Computed values

Within r2SCAN, Ca2La2Ag2SeS5 in Cm (remark: doubtful) is found to have a directional harmonic mean hole mass ⟨1/mh*⟩⁻¹ of 0.499 m_0.
RbNaAuSb in Ama2 was studied in r2SCAN+D4, where its directional harmonic mean hole mass ⟨1/mh*⟩⁻¹ equals 0.624 m_0.
Within PBEsol, tetragonal Pb₃Hf₂O₇ in I4/mmm is found to have a directional harmonic mean hole mass ⟨1/mh*⟩⁻¹ of 0.524 m_0.
trigonal ordered PbSn₂Se₂.₅Te₀.₅ in P3m1 was studied in r2SCAN, where its directional harmonic mean hole mass ⟨1/mh*⟩⁻¹ equals 0.151 m_0.
Within r2SCAN+rVV10, monoclinic MgThI₂Br₄ in C2/m is found to have a directional harmonic mean hole mass ⟨1/mh*⟩⁻¹ of 1.821 m_0.
Within rev-vdW-DF2, CdBeSSe in P-4m2 is found to have a directional harmonic mean hole mass ⟨1/mh*⟩⁻¹ of 0.363 m_0.
monoclinic CuZnAlSe₃ in Cm was studied in HSE06 (remark: doubtful), where its directional harmonic mean hole mass ⟨1/mh*⟩⁻¹ equals 0.782 m_0.
wolframite-type GaTaO₄ was studied in PBEsol (remark: doubtful), where its directional harmonic mean hole mass ⟨1/mh*⟩⁻¹ equals 2.072 m_0.
monoclinic CaSnSi₂O₇ in C2 was studied in r2SCAN+D3(BJ) (remark: doubtful), where its directional harmonic mean hole mass ⟨1/mh*⟩⁻¹ equals 2.719 m_0.
triclinic CuAgAl₂S₂Se₂ in P1 was studied in HLE17, where its directional harmonic mean hole mass ⟨1/mh*⟩⁻¹ equals 0.959 m_0.
Within r2SCAN+SOC, rhombohedral CuGePO in R3m is found to have a directional harmonic mean hole mass ⟨1/mh*⟩⁻¹ of 0.511 m_0.
Within HLE17, monoclinic ScInNb₂S₈ in P2 is found to have a directional harmonic mean hole mass ⟨1/mh*⟩⁻¹ of 0.493 m_0.
Ca2BrCl7 in P1 was studied in r2SCAN, where its directional harmonic mean hole mass ⟨1/mh*⟩⁻¹ equals 2.087 m_0, its highest Gamma-point phonon wavenumber of the calculated cell equals 382.4 1/cm and its alloy formation enthalpy from the P-1 parent compounds CaCl₄ and CaBr₄ equals 14.22 meV/atom.
trigonal BeCd₂Se₃ in P3m1 was studied in MGGAC, where its directional harmonic mean hole mass ⟨1/mh*⟩⁻¹ equals 0.464 m_0.
Within HLE16, rhombohedral ordered Hg₀.₂₅Mg₀.₇₅S in R3m is found to have a directional harmonic mean hole mass ⟨1/mh*⟩⁻¹ of 0.728 m_0.
Within r2SCAN, HfSiC2 in P63mc is found to have a directional harmonic mean hole mass ⟨1/mh*⟩⁻¹ of 0.503 m_0.
Within LDA, rhombohedral RbSnP in R3m is found to have a directional harmonic mean hole mass ⟨1/mh*⟩⁻¹ of 0.284 m_0.
trigonal Zr₂SnS₂Se₄ in P3m1 was studied in r2SCAN+D3(BJ), where its directional harmonic mean hole mass ⟨1/mh*⟩⁻¹ equals 0.299 m_0.
NaLi2BiCl6 in R3 was studied in r2SCAN, where its directional harmonic mean hole mass ⟨1/mh*⟩⁻¹ equals 2.358 m_0.
rhombohedral RbSbTe₂ in R-3m was studied in HLE17 (remark: doubtful), where its directional harmonic mean hole mass ⟨1/mh*⟩⁻¹ equals 1.257 m_0.
monoclinic BaSr₄N₂O₂ in C2/m was studied in r2SCAN+D3(BJ) (remark: doubtful), where its directional harmonic mean hole mass ⟨1/mh*⟩⁻¹ equals 1.943 m_0.
Within LDA, Mg2HgZn2Te5 in R3m is found to have a directional harmonic mean hole mass ⟨1/mh*⟩⁻¹ of 0.190 m_0.
hexagonal ordered Li₃As₀.₅Sb₀.₅ in P-6m2 was studied in TM, where its directional harmonic mean hole mass ⟨1/mh*⟩⁻¹ equals 0.433 m_0.
Within r2SCAN+rVV10, rhombohedral Rb₃YI₆ in R-3 is found to have a directional harmonic mean hole mass ⟨1/mh*⟩⁻¹ of 0.941 m_0.